DFT results

## magnesium tin nitride (space group Pna21)
r2SCAN results
volume: 13.9 Å³/atom